tetragonal CuAuIn4 (I422, tetragonal)
functional: PBEsol
remark: doubtful
E_mix (ref. AuIn2 and CuIn2, both I4/mcm): -3.481 meV atom⁻¹